When KLaTi2O6 (space group P4/mmm) (+1.5% biaxial strain in the (100) plane) is calculated with DFT-LDA (remark: doubtful), the directionally averaged hole effective mass (harmonic mean) is 1.148 mₑ.
When spinel cadmium thioindate is calculated with optB88-vdW, the directionally averaged hole effective mass (harmonic mean) is 1.022 mₑ. In the lab, it shows a hole mass of 0.3 m_e.
We ran PBE+D3 on ZnMgPI (space group P3m1, trigonal) (remark: doubtful) and found that its directionally averaged hole effective mass (harmonic mean) is 0.512 mₑ.
When Al2GaInS5O (space group P1, triclinic) (-3% biaxial strain parallel to (001)) is calculated with DFT (PBEsol), the directionally averaged hole effective mass (harmonic mean) is 0.991 mₑ, the strain energy is 15.30 meV atom⁻¹ and the mean in-plane stress σ∥ (positive = tensile) is -4.431 GPa.
We ran r2SCAN meta-GGA on yttrium orthotantalate (space group I-4m2, tetragonal) and found that its directionally averaged hole effective mass (harmonic mean) is 2.829 mₑ.
When InSc2YN4 (space group I4/mmm, tetragonal) is calculated with DFT (PBEsol) (remark: doubtful: two programs disagree under PBEsol), the directionally averaged hole effective mass (harmonic mean) is 0.430 mₑ.
When MgCd5S5Se (space group P31m, trigonal) is calculated with r2SCAN meta-GGA, the directionally averaged hole effective mass (harmonic mean) is 0.473 mₑ, the modulus of rigidity (Hill average) is 17.07 GPa, the isotropic Young's modulus in the Voigt–Reuss–Hill (VRH) scheme is 46.65 GPa, the elastic modulus C11 is 82.15 GPa and the elastic modulus C12 is 49.37 GPa.
When Ge9Si (space group Imm2) is calculated with DFT (PBEsol) (remark: doubtful: the gap is so narrow that the bands may be inverted), the directionally averaged hole effective mass (harmonic mean) is 0.036 mₑ.
When ordered Sn0.75Si0.25C (space group P-43m, cubic) is calculated with DFT (PBEsol), the directionally averaged hole effective mass (harmonic mean) is 0.500 mₑ.
We ran DFT (PBE) on TaSc3O7 (space group C222_1, orthorhombic) (+1.6% biaxial strain parallel to (010)) and found that its directionally averaged hole effective mass (harmonic mean) is 1.574 mₑ.
We ran DFT (PBEsol) on Al2InSc2N5 (space group C2/m, monoclinic) (-0.5% biaxial strain parallel to (010)) and found that its directionally averaged hole effective mass (harmonic mean) is 0.583 mₑ, its strain energy is 0.899 meV atom⁻¹ and its mean in-plane stress σ∥ (positive = tensile) is -2.499 GPa.
When a sheet of Sn3V2O8 (+2.4% biaxial strain in its plane) is calculated with DFT (PBEsol), the directionally averaged hole effective mass (harmonic mean) is 1.365 mₑ.
When ordered WSe0.75Te1.25 (space group P3m1, trigonal) (+0.8% biaxial strain parallel to (0001)) is calculated with rev-vdW-DF2, the directionally averaged hole effective mass (harmonic mean) is 1.381 mₑ, the strain energy is 1.578 meV atom⁻¹ and the mean in-plane stress σ∥ (positive = tensile) is 1.377 GPa.
We ran vdW-DF-C09 on ScLaB2O6 (space group R-3, rhombohedral) (uniaxial [11-20] strain of -0.75%) (remark: doubtful) and found that its directionally averaged hole effective mass (harmonic mean) is 1.775 mₑ.
When Sn2Pb3Se2Te3 (space group I4mm, tetragonal) (uniaxial [110] strain of +1.5%) is calculated with DFT (PBE) (remark: doubtful: the gap is so narrow that the bands may be inverted), the directionally averaged hole effective mass (harmonic mean) is 0.156 mₑ.
When AgNaH2O2 (space group Pma2, orthorhombic) is calculated with DFT (PBEsol) (remark: doubtful), the directionally averaged hole effective mass (harmonic mean) is 2.381 mₑ.
When Au2CsBr3 (space group Cmcm, orthorhombic) is calculated with DFT (PBE), the directionally averaged hole effective mass (harmonic mean) is 1.101 mₑ.
When Zn3SeTe2 (space group P3m1, trigonal) is calculated with PBE+D3(BJ), the directionally averaged hole effective mass (harmonic mean) is 0.213 mₑ.
When SnHfZn2N4 (space group Pc, monoclinic) (at 4 gigapascals) is calculated with DFT (PBE) (remark: doubtful), the directionally averaged hole effective mass (harmonic mean) is 0.513 mₑ.
We ran GLLB-SC on Hf2ScNaO6 (space group I-42m, tetragonal) (at 4 gigapascals) and found that its directionally averaged hole effective mass (harmonic mean) is 1.652 mₑ.
We ran optB88-vdW on ordered Sn0.5Si0.5O2 (space group C222_1, orthorhombic) (remark: doubtful: it relaxed to a cell whose proportions differ from the given one's by over 8%) and found that its directionally averaged hole effective mass (harmonic mean) is 4.913 mₑ.
When lutetium trifluoride (space group P-3c1, trigonal) is calculated with DFT (PBEsol) (remark: doubtful), the directionally averaged hole effective mass (harmonic mean) is 2.829 mₑ.
We ran DFT (PBE) on LuGa3O6 (space group Cm, monoclinic) (remark: doubtful) and found that its directionally averaged hole effective mass (harmonic mean) is 0.930 mₑ.
We ran r2SCAN meta-GGA on PbSiC2 (space group P3m1, trigonal) and found that its directionally averaged hole effective mass (harmonic mean) is 0.319 mₑ.